Formula  Case  Functional  Remark  Core-level Si 2p binding-energy shift (relative to the mean line inside the Si without the defect) [eV]  Initial-state part of the Si 2p shift (relative to the mean line inside the Si without the defect) [eV]  Final-state (screening) part of the Si 2p shift (relative to the mean line inside the Si without the defect) [eV]
SiO2 on Si(110)  Si atom (bonded to 3 Si at 2.36 to 2.41 Å; 2.1 Å from the defect's centre; 3.2 Å into the Si from the interface) at a Si vacancy (charge -2; 4.8 Å into the Si from the interface) in a stack  PBEsol ΔSCF on HSE06 geometries  atoms' shifts narrowly missed their lab check; one small model of the interface; the frozen core made Si's shifts 12% too large in test molecules  -0.87  -0.76  -0.11